polar orthorhombic Hf0.5Zr0.5O2 (space group 29) with cation-site Y at 6.25% and compensating O vacancies on 1.56% of the O sublattice, (111) film at 0% biaxial strain, one quasi-random Hf15Zr15Y2O63 cell, single domain, axis 1 the long one and 3 along the polarization as counted from fluorite
functional: r2SCAN+rVV10
remark: not checked against measurements
d33,eff of a clamped film along the film normal: -1.98 pm/V

(101)-oriented α-cristobalite SiO2 with a single-silanol surface concentration of 4.9 × 10¹⁴ cm⁻², F atom (in C2H5F4W; bonded to W) of the adsorbed product of the step O-WF5* + BEt3 → O-WEtF4* + BEt2F (earlier: WF6 binds at O-H and loses F as HF), coverage 0.61 per nm²
functional: PBEsol ΔSCF on r2SCAN+rVV10 geometries
remark: not checked against measurements; the product may have lower forms; less sure, as electrons probably drifted into a level that the hole pulls down
F 1s core-electron binding energy shift (ΔCEBE) relative to F bound to W in an isolated WF6 molecule: -1.44 eV